Calculated properties

Within PBE0-D3(BJ)//ωB97X-D3(BJ), the gas-phase reaction between CrO2Cl2 and N2H4 yielding the addition product CrO(NH2NH)(OH)Cl2 (remark: not checked against measurements; spin-contaminated; hybrids probably favor this open-shell state too much) is found to have a ΔrH(298 K) of -132.3 kJ/mol.
the oxidation of the Ge–Si bond in the SiGe cluster model GeH3-SiH3 by ClO⁻ in water (3 additional explicit water molecules, 1 M etchant, single-step oxidation) was studied in ωB97M-V/SMD//B3LYP-D4 (remark: this method missed its lab check), where its electronic complexation energy (reactant complex minus separated reactants) equals -21.9 kJ/mol, its electronic energy of the transition state relative to the separated reactants (Ge-O forms, Si-O forms, Ge-Si breaks and O-Cl breaks) equals -1.7 kJ/mol and its electronic energy change from the isolated reactants to the product complex equals -449.1 kJ/mol.
Within r²SCAN molecular dynamics, one impact of a neutral 25 eV He atom on adsorbate-free W(100) (normally incident, aimed 1.86 Å from one top-layer W atom and 1.99 Å from another, substrate temperature 0 K, depths relative to the highest substrate atom, negative above it) (remark: one trajectory, not a mean) is found to have a kinetic energy of the impinging particle at a simulation time of 12.4 fs of 11.77 eV, a kinetic energy of the impinging particle at a simulation time of 14.9 fs of 17.08 eV, a kinetic energy of the impinging particle at a simulation time of 28.4 fs of 0.72 eV, a kinetic energy of the impinging particle at a simulation time of 50.9 fs of 11.17 eV, a kinetic energy of the impinging particle at a simulation time of 125.9 fs of 2.29 eV and a kinetic energy of the impinging particle at a simulation time of 276.3 fs of 0.95 eV.
a free-standing (100) film of 6 cation layers cut from rutile (P42/mnm) SnO2 (2×1 cell, with 3 HF taken up on each face per 30 Å² cell) was studied in r²SCAN+rVV10 (remark: not checked against measurements), where its avg. OH Bader charge (at the surface, bound to 2 cations) equals -0.60 e.
Within optB88-vdW//rev-vdW-DF2, the reaction Cu(hfac)(cod)(g) + 3/2 [AlI3]2(g) + 7/2 H2(g) → CuAl2(s) + Al(hfac)I2(g) + cod(g) + 7 HI(g) (cod: 1,5-cyclooctadiene, hfac: hexafluoroacetylacetonate) (remark: this method missed its lab check, putting depositions too far uphill) is found to have an electronic energy of reaction of 6.05 eV, a ΔG at 200 °C with each gas at 1 bar of 3.60 eV, a ΔG at 300 °C with each gas at 1 bar of 3.15 eV and a ΔG at 400 °C with each gas at 1 bar of 2.70 eV.
Within rev-vdW-DF2, the reaction cyclo[CH2CH2CH2CH2CH]* → cyclo[CH2CH2CH2CHCH]* + H* on Cu(111) (remark: not checked against measurements) is found to have an energy of reaction with all species adsorbed separately of -0.15 eV.
The step running along the [1-10] direction on the (110) facet of cubic Rh (Fm-3m, No. 225) (vicinal model: unreconstructed (7 7 -1), single-height steps, terrace width = 13.2 Å) was studied in RPBE on rescaled PBEsol geometries (remark: rough, as it depends on the slab's thickness; such dipoles came out smaller than the few measured ones), where its step dipole moment per repeat unit (positive when it reduces the work function) equals -0.069 D.
a single Pd adatom on bare wurtzite ZnO(10-10) was studied in DFT (PBEsol) (remark: the same calculation in r2SCAN+rVV10 missed its lab check on barriers), where its activation energy for adatom hopping along the easiest direction equals 0.310 eV and its ΔE_hop, second easiest direction equals 0.578 eV.
Within ωB97X-D3(BJ), gaseous W(N(CH3)2)Br4 is found to have an electric dipole moment of 5.65 D.
Within r2SCAN meta-GGA, Li substituting for Ga at a c-type threading screw dislocation (TSD) in hexagonal GaN (P6_3mc, No. 186) (b = [0001], line direction [0001], lowest-energy core found, one defect every 10.4 Å along the line) is found to have a nearest-neighbor distance of Li in bulk, q = -2 of 2.04 Å and a net charge on the lithium atom from Löwdin population analysis, for the bulk defect with total charge -2 of 0.78 e.
Ru solute atom at the Σ3 (112) symmetric tilt grain boundary about [1-10] in fcc Ir (replacing Ir at the most compressed boundary site, coverage of one solute atom per 0.72 nm²) was studied in r2SCAN meta-GGA (remark: this method missed its lab check), where its E_seg relative to a substitutional site in bulk Ir (negative if bound) equals 0.02 eV.
Within HISS, an Ir dopant on a Ti site (Ir_Ti) in rutile TiO2 (P4_2/mnm, No. 136) (total magnetic moment 2 μB for q = +3 and 3 μB for q = +2) (remark: the spin is unsure; the carrier changes its orbital on the way; depends on the cell's size; such barriers missed their lab check, and real ones can be far lower) is found to have a Marcus-theory energy barrier to electron capture, initial charge +3 of 2.01 eV.
Within RPBE on r²SCAN geometries, Rh migration by the vacancy mechanism in TaC (Fm-3m) (on C's site, paired with a vacancy of C) (remark: not checked against measurements) is found to have a binding energy of the solute–vacancy pair (positive values mean binding) of 0.14 eV.
Within r2SCAN meta-GGA, an In atom (bonded to 5 O; 3.43 Å from the defect) at an O vacancy with one H 4.2 Å away (charge -1; as H on metal; the missing O was bonded to 2 In and 1 Zn; the metals nearest to the vacant site are In at 1.6 Å, In at 1.8 Å, Zn at 2.2 Å, Zn at 2.6 Å and In at 3.4 Å) in InGaZnO4 (amorphous, low density, 5.24 g/cm³) (remark: such values missed their lab check, which had only other elements; a learned potential made the glass; metals trap two of the electrons, and in HSE06 such forms are almost never as stable as charge +1) is found to have a quadrupole coupling constant C_Q of ¹¹⁵In of 105 MHz and an asymmetry parameter η of the electric field gradient tensor of 0.08.
Within ωB97M-V/C-PCM//B3LYP-D4, the aqueous cleavage of the Zn-S bond of Zn(OH)(H2O)2-SH (a cluster model of ZnS) by water (3 further explicit waters, in pure water, hydrolysis) (remark: this method missed its lab check; the metal has fewer neighbors than in many solids, so may react far more easily than its film; the metal may hold too few waters; ωB97M-V's barriers on metals are below measured ones) is found to have a Gibbs free energy barrier at 25 °C (largest rise from the reactants or any preceding minimum) of 62.9 kJ/mol and a base-10 logarithm of the per-bond Eyring rate (s⁻¹) in neat water at 25 °C of 1.8.
interstitial Zr inside the layer in free-standing monolayer ZrNCl (β) was studied in dielectric-dependent range-separated hybrid r²SCAN (remark: a charge is only barely stable; such values missed their lab check), where its (2+/1+) charge transition level above the VBM equals 2.38 eV, its (2+/1+) charge transition level below the CBM equals 1.50 eV and its defect level ε(+2/+1) with respect to the vacuum level equals -5.59 eV.
Within r2SCAN meta-GGA, a C vacancy with added 3 H near the interface of SiO2 on the polar faces of 4H-SiC (in the 4H-SiC, 3.8 Å away from interface 1 with SiO2, Si face (0001)) (remark: one site in one model; the same calculation in HSE06 missed its lab check) is found to have a thermodynamic transition level ε(+1/0) relative to the 4H-SiC valence band maximum of 1.58 eV and a thermodynamic transition level ε(0/-1) relative to the 4H-SiC valence band maximum of 2.14 eV.
Within r²SCAN+rVV10 on rescaled rev-vdW-DF2 geometries, Ir-substituted hexagonal MoSi2(10-11) (one Mo site, 4.6 Å below the Si-terminated surface) (remark: the same calculation in rev-vdW-DF2 missed its lab check on pure metals) is found to have a ΔE_sub (Ir from Ir(s), Mo to Mo(s)) of 0.60 eV.
the gas-phase dissociative electron attachment e⁻ + Pd(allyl)2 → Pd(allyl)⁻ (rearranged) + allyl was studied in CCSD(T)//ωB97X-D3(BJ) (remark: not checked against measurements), where its thermochemical reaction threshold ΔE(0 K) equals 2.17 eV.
Within r²SCAN+rVV10, a loss peak (mostly the O-H stretch of weakly hydrogen-bonded OH bonded to two Al) in the infrared difference spectrum (after less before, reacting groups only, field normal to the surface, 20 cm-1 line width) of the step O-SiMe3* + ZnEt2 → O-ZnEt* + SiMe3Et (earlier: SiMe3(NMe2) binds at O-H and loses NMe2 as HNMe2) on hydroxylated α-Al2O3(0001), with 15.3 bridging OH per nm² (1.4 nm² cell) (remark: such values missed their lab check in r2SCAN+rVV10; the product may have lower forms) is found to have a harmonic frequency of 3890 cm-1.
An O atom (bonded to 2 Ga and 1 Zn; to 1 In, 2 Ga and 1 Zn without the defect; 3.15 Å from the defect) at an O vacancy holding one H (charge -1; as H on metal; the missing O was bonded to 2 In and 2 Ga; nearest metals Ga at 1.6 Å, In at 2.1 Å, Ga at 2.2 Å, In at 2.8 Å and Zn at 3.4 Å) in amorphous In-Ga-Zn oxide (In:Ga:Zn = 3:2:1) was studied in LAK on r²SCAN geometries (remark: such values missed their lab check; a learned potential made the glass; it may ionize in a larger cell; metals trap two of the electrons, and in HSE06 such forms are almost never as stable as charge +1; the sign means little, as η is near 1), where its ¹⁷O QCC (C_Q) equals 3.47 MHz.
Within HSE06 on r²SCAN geometries, a Zn atom (bonded to 4 O at 1.93 to 2.00 Å) in amorphous Ga-Zn oxide (Ga:Zn = 1:5) (defect-free, quenched sample 7) (remark: such values missed their lab check; a learned potential made the glass) is found to have a nuclear quadrupole coupling constant C_Q of ⁶⁷Zn of 21.5 MHz.
A Br dopant on an O site (Br_O) in normal spinel Al2MgO4 (Δμi = 0 for all elements, relative to the elemental phases) was studied in HSE06 hybrid DFT (remark: not checked against measurements), where its energy of defect formation with the Fermi level at the gap centre equals 5.68 eV, its energetically most favorable charge state, Fermi level halfway between VBM and CBM equals 1 e, its energy of formation for net charge +2 with the electron chemical potential at the VBM equals 2.00 eV and its energy of formation for net charge +1 with the electron chemical potential at the VBM equals 2.09 eV.
a free-standing (101) film of 8 cation layers cut from polar orthorhombic (Pca21) HfO2 (polar axis c, with 2 × (OH⁻ added on the positive face and H⁺ added on the negative face) per 36 Å² cell) was studied in HSE06 on r²SCAN+rVV10 geometries (remark: not checked against measurements; the bare film is only metastable; sensitive to the arrangement of H), where its IE shift vs. bare film (from bulk Ev, avg. of both faces) equals -1.50 eV.
Within RPBE on rescaled r²SCAN geometries, interstitial S in WN (Pm-3m) (most stable site, S takes a site of N and pushes that atom out, S next to 4 W and 8 N, host N displaced off the lattice sites, S taken from S2 gas) (remark: not checked against measurements; the lowest interstitial has a host atom off its site, which may take a high barrier to reach; in the undisturbed crystal it would dissolve less, bind to vacancies more strongly and perhaps move faster) is found to have an E_sol (no ZPE) of 2.66 eV and a solution energy E_sol with r²SCAN ZPE of 2.71 eV.
Within DD-PBE0 on HSE06 geometries, an Al dopant on an Y site paired with an Al dopant on an Y site (Al_Y–Al_Y) in cubic Y2O3 (charge +1, spin 1/2, on the Y site with 6 O at a mean 2.28 Å and the Y site with 6 O at a mean 2.28 Å, about C1 symmetry, nucleus: Al with 5 O at 1.85 to 1.97 Å, part of the defect, 1.97 Å from the atom with the most spin) (remark: a lower, rearranged state exists; the isotropic part lacks core polarization) is found to have an isotropic hyperfine parameter a for ²⁷Al of -21.7 MHz and a ²⁷Al anisotropic hyperfine constant b (A∥ = a + 2b) of 0.90 MHz.
Within PBE0-D3(BJ)/SMD//B3LYP-D4 with no outer waters, the aqueous conversion of [Ta(HPO4)(H2PO4)(OH)3]⁻ (distorted octahedral, singlet, ligand bound by 3 phosphoryl O, protonated at phosphoryl O ×3) to [Ta(H2PO4)2(OH)4]⁻ (octahedral, singlet, ligand bound by 2 phosphoryl O, protonated at phosphoryl O ×4) (balanced by liquid water; ligand, in any protonation state: phosphate) (remark: not checked against measurements) is found to have a standard Gibbs free energy change at 25 °C of 12.9 kJ/mol.
An O atom (of a hydroxyl; neighbours Zn at 1.93 Å (which has 5 O), In at 2.08 Å (6 O); H at 0.996 Å; 1.0 Å from the defect) at interstitial H (charge +1; as a hydroxyl; nearest metals In at 2.6 Å, In at 2.6 Å, Zn at 2.7 Å, In at 2.8 Å and In at 3.3 Å) in amorphous In-Ga-Zn oxide (In:Ga:Zn = 10:1:1) was studied in r2SCAN meta-GGA (remark: such values missed their lab check; a learned potential made the glass; the sign means little, as η is near 1), where its ¹⁷O QCC (C_Q) equals 4.00 MHz and its asymmetry parameter η of the electric field gradient tensor equals 0.97.
Within HISS, interstitial F near the interface of amorphous Al2O3 on amorphous InGaZnO4 (0.2 Å into the amorphous Al2O3 from interface 1, bonded to 2 Al at charge +1, bonded to 3 Al at charge -1, Fermi level at the VBM of amorphous InGaZnO4, against F2 molecules) (remark: one site in one model; includes a wider rearrangement of the stack; not checked against measurements) is found to have a defect formation energy E_f for q = 0 of -0.71 eV.
Within r²SCAN+rVV10, a short-circuited TiN(001)/PbZr0.5Ti0.5O3(001)/TiN(001) heterostructure with PbZr0.5Ti0.5O3 in the tetragonal P4mm phase (16 cation planes thick, ending in (Zr,Ti)O2 below and PbO above, ordered alloy, rock-salt TiN strained to fit the film, abrupt single-domain model) (remark: not checked against measurements; the electrode is strained by up to 5.5%; carriers spilled into the film in r2SCAN+rVV10, so barriers and fields reflect a pinned band edge, not the interface) is found to have a VTE at which both polarities are equally favorable in energy (first-order estimate) of -0.39 V.
Within transition-state theory with Eckart tunneling on PW6B95-D3(BJ)//ωB97X-D3(BJ), the gas-phase protolysis ScCp2Cl + HCl → ScCpCl2 + CpH (remark: the same calculation in ωB97M-V missed its lab check on rates) is found to have a log₁₀ of the second-order rate constant (cm³ molecule⁻¹ s⁻¹) in the infinite-pressure limit at 100 °C of -15.1, a log₁₀ of the second-order rate constant (cm³ molecule⁻¹ s⁻¹) in the infinite-pressure limit at 200 °C of -14.8, a log₁₀ of the second-order rate constant (cm³ molecule⁻¹ s⁻¹) in the infinite-pressure limit at 300 °C of -14.6 and a log₁₀ of the second-order rate constant (cm³ molecule⁻¹ s⁻¹) in the infinite-pressure limit at 400 °C of -14.4.
threefold-coordinated Si atom bonded to two Si and one O, close to the Al2O3/Si(001) interface (0.6 Å into the Si from interface 2, the lower (001) face of Si against Al2O3, total charge 0, reaction: Si• + HCl → Si-Cl + H) was studied in HSE06 hybrid DFT (remark: one path at one site in one model; the released atom ends up bonded, not free; an end point may not be fully relaxed; more than one step, with one saddle converged; not checked against measurements), where its forward reaction barrier equals 0.17 eV and its reverse energy barrier equals 1.31 eV.